Q: What does r²SCAN give for C at the Σ5 (210)[001] symmetric tilt grain boundary in bcc W (most stable interstitial site, one solute atom per 0.90 nm²) (remark: this method missed its lab check)?
A: The impurity segregation energy, bulk W interstitial site as zero (negative = exothermic segregation) is -2.87 eV.